When a (001)-oriented surface of C11b niobium disilicide (slab: large) is calculated with RPBE, the O adsorption energy (RPBE) is 0.02 eV.

We ran RPBE on a (112)-oriented surface of intermetallic Mg2Ag5Al [P4/mmm] (slab: large) and found that its O adsorption energy (RPBE) is -0.557 eV.

We ran RPBE on the (100) surface of Sc15C19 [P4/mnc] and found that its O adsorption energy (RPBE) is -1.557 eV.

When the (11-20) surface of CuPt-ordered GaAlAs2 [R3m] is calculated with RPBE, the O adsorption energy (RPBE) is 0.28 eV, the ΔE_ads(CO) at the RPBE level is -0.37 eV and the ΔE(*O) − ΔE(*CO) (GGA-RPBE) is 0.64 eV.

When a (01-13)-oriented surface of iron cobalt germanide (Fe3Co4Ge2) [P-3m1] is calculated with RPBE, the O adsorption energy (RPBE) is -0.395 eV.

When a (201)-oriented surface of Ni2TiO4 (nickel orthotitanate) [Cmmm] is calculated with RPBE, the O adsorption energy (RPBE) is 2.18 eV, the Cl adsorption energy (RPBE) is -0.18 eV and the oxygen adsorption energy minus chlorine adsorption energy calculated with the RPBE functional is 2.36 eV.

When a (0001)-oriented surface of manganese niobium sulfide (MnNb4S8) [P63/mmc] is calculated with RPBE, the O adsorption energy (RPBE) is 1.10 eV, the ΔE_ads(CO) at the RPBE level is -0.87 eV and the ΔE(*O) − ΔE(*CO) (GGA-RPBE) is 1.97 eV.

We ran RPBE on SrCu4As2 [R-3m] (remark: −1.25 eV and +0.19 eV on other faces) and found that its O adsorption energy (RPBE) is 0.18 eV.

When a (11-20)-oriented surface of intermetallic Ti4MoCo [P3m1] is calculated with RPBE, the O adsorption energy (RPBE) is -3.00 eV, the ΔE_ads(CO) at the RPBE level is -2.68 eV and the ΔE(*O) − ΔE(*CO) (GGA-RPBE) is -0.32 eV.

We ran RPBE on the (410) surface of MgCuAs [Pnma] and found that its O adsorption energy (RPBE) is 0.196 eV, its ΔE_ads(OOH) at the RPBE level is 3.17 eV and its ΔE(*O) − ΔE(*OOH) (GGA-RPBE) is -2.97 eV.

When a (10-110)-oriented surface of titanium molybdenum carbide (Ti4MoC5) [R-3m] is calculated with RPBE, the O adsorption energy (RPBE) is 0.25 eV.

When the (010) surface of MoGa2 [Cmcm] is calculated with RPBE, the O adsorption energy (RPBE) is 0.56 eV.

When a (001)-oriented surface of lithium scandium antimonide (LiScSb) [P4/nmm] (slab: large) is calculated with RPBE, the O adsorption energy (RPBE) is -2.095 eV.

When hafnium germanide (Hf5Ge3) [P63/mcm] is calculated with RPBE (remark: −2.87 eV and −3.15 eV on other faces), the O adsorption energy (RPBE) is -3.143 eV.

We ran RPBE on a (010)-oriented surface of intermetallic Fe6Ga2Al [C2/m] (slab: large) and found that its O adsorption energy (RPBE) is -0.029 eV.

We ran RPBE on a (101)-oriented surface of intermetallic Ca2Pt2Ga [C2/c] (slab: large) and found that its O adsorption energy (RPBE) is -1.09 eV.